Computed values

crystal & system & method & remark & result \\
\hline
the reaction CH3C(N)NC(CH2)O* → CH3C(N)NCCH2* + O* on Cu(111) & - & harmonic transition-state theory on r2SCAN+rVV10//rev-vdW-DF2 & the same calculation in rev-vdW-DF2 missed its lab check on barriers & log10 of the forward rate constant in s⁻¹ (200 °C) -2.0; log10 of the forward rate constant in s⁻¹ (300 °C) 0.7; log10 of the forward rate constant in s⁻¹ (400 °C) 2.6; log10 of the backward rate constant in s⁻¹ (300 °C, per site at unit coverages) 8.6 \\
CH$_{3}$N(CH$_{3}$)CH$_{2}$C(CH$_{3}$)O* dissociation to CH$_{3}$CCH$_{2}$N(CH$_{3}$)CH$_{3}$* + O* on the NiAl(110) surface exposing both Al and Ni & - & harmonic transition-state theory on RPBE//rev-vdW-DF2 & the reactant is unbound in this method, so this means little & log10 of the forward rate constant in s⁻¹ (200 °C) 8.0; log10 of the forward rate constant in s⁻¹ (300 °C) 9.0; log10 of the forward rate constant in s⁻¹ (400 °C) 9.7 \\
CH$_{3}$NH$_{2}$* fragmentation step giving CH$_{3}$* + NH$_{2}$* on a θ-CuAl$_{2}$(001) slab terminated by Al & - & harmonic transition-state theory on rev-vdW-DF2 & this method missed its lab check on barriers & log10 of the forward rate constant in s⁻¹ (200 °C) -6.3; log10 of the forward rate constant in s⁻¹ (300 °C) -2.8; log10 of the forward rate constant in s⁻¹ (400 °C) -0.4; log10 of the backward rate constant in s⁻¹ (300 °C, per site at unit coverages) -12.9; log10 of the reaction probability per collision from the gas (300 °C) -10.2 \\
dissociation of Mo(N(CH$_{3}$)$_{2}$)4* into Mo(CH$_{3}$NCH$_{2}$)(N(CH$_{3}$)$_{2}$)3* and H* on Mo(110) with 4.6 preadsorbed O atoms per nm² & lateral cell area: 1.75 nm² & harmonic transition-state theory on optB88-vdW//rev-vdW-DF2 & the same calculation in rev-vdW-DF2 missed its lab check on clean surfaces' barriers; may be too fast, as any rise to the separated fragments isn't counted & log10 of the forward rate constant in s⁻¹ (200 °C) 8.3; log10 of the forward rate constant in s⁻¹ (300 °C) 9.1; log10 of the forward rate constant in s⁻¹ (400 °C) 9.6; log10 of the reaction probability per collision from the gas (300 °C, if the layer doesn't block it) 0.0 \\